DFT results

Crystal & Case & Method & Remark & Core-level Pt 4f7/2 binding energy (from the Fermi level, calibrated to one measured line) [eV] & Core-level Pt 4f7/2 binding-energy shift (relative to the substrate's own line) [eV] \\
\hline
clean Pt(111) & surface Pt atom (bonded to 9 Pt, and to Cl of the adsorbate; level with the adsorbate-free surface's top heavy atom; one of 3 alike) beside reacted SiMe3Cl (split into C3H9Si (on Pt) and Cl (on Pt)), at a coverage of 0.94/nm² & RPBE ΔSCF on r2SCAN+rVV10 geometries & its lab check passed, but had no case like this; other products may be lower & 70.94 & -0.13 \\